Calculated properties

Q: What does HSE06 give for the double perovskite Ca<sub>2</sub>ScSbO<sub>6</sub> (010) surface (slab thickness = 5.6 Å)?
A: The calculated direct gap E<sub>g</sub>,dir is 4.146 eV.

Task: estimate the HISS+SOC result for the TiRh<sub>2</sub> (100) surface [Cmmm] (slab thickness = 7.6 Å).
Answer: calculated band gap E<sub>g</sub> 0.00 eV

Q: What does AM05 give for the BaCuAs (001) surface [P2<sub>1</sub>3] (slab thickness = 6.6 Å) (remark: doubtful: it includes the strain energy of another functional's geometry)?
A: The surface formation energy is 0.73 J m-2.

Task: estimate the PBEsol result for a germanium-on-arsenic substitution in Sr<sub>2</sub>SbSnAs [P-1] (1-in-6 replacement).
Answer: ΔE<sub>sub</sub> 1.78 eV

Q: What does PBEsol give for a rhenium-on-titanium substitution (site 2 of 2) in D024 TiPd<sub>3</sub> (1-in-12 replacement)?
A: The density of states N(E) averaged over approximately E<sub>F</sub> ± 0.4 eV is 0.526 states/eV per atom, the spin polarization P close to the Fermi level is 13.76 %, the total magnetic moment per cell is 2.86 Bohr magnetons and the largest on-site spin moment is 1.279 Bohr magnetons.

Q: What does HSE06 give for Sc<sub>3</sub>CoCu<sub>2</sub> [P4/mmm]?
A: The density of states N(E) averaged over approximately E<sub>F</sub> ± 0.4 eV is 0.530 states/eV per atom, the spin polarization P close to the Fermi level is 6.80 % and the largest on-site spin moment is 1.621 Bohr magnetons.

Task: estimate the r2SCAN result for TaV<sub>4</sub>Pd [Cmmm].
Answer: density of states N(E) averaged over approximately E<sub>F</sub> ± 0.4 eV 0.935 states/eV per atom and formation energy referenced to the Cmmm phases of V<sub>5</sub>Pd and Ta<sub>5</sub>Pd 22.70 meV atom⁻¹

Task: estimate the HSE06 result for a (001)-oriented film of Ni<sub>4</sub>Al (t ≈ 7 Å, outermost Al atoms replaced with Mo).
Answer: density of states N(E) averaged over approximately E<sub>F</sub> ± 0.2 eV 0.431 states/eV per atom

Task: estimate the MACE-MPA-0 (machine-learned potential) result for Ba2Ag [I4/mmm] (remark: without LO-TO splitting).
Answer: top zone-centre optical mode 76 1/cm

Q: What does SevenNet-l3i5 (machine-learned potential) give for a neutral hydrogen interstitial in SrSc<sub>2</sub>TiO<sub>6</sub> [Pmn2<sub>1</sub>] (supercell size: 40 atoms, reference: pure elements)?
A: The defect formation energy is 0.65 eV.

Q: What does HSE06 give for CsBiSTe [R3m]?
A: The mean atomic volume is 35.5 Å^3/atom.

Q: What does PBEsol give for neutral interstitial scandium in MgSc<sub>2</sub>HfO<sub>6</sub> [R3] (supercell size: 40 atoms, reference: pure elements)?
A: The defect formation energy is 2.81 eV.